## kagome SnCo
r2SCAN meta-GGA results
theoretical density: 8.85 g cm⁻³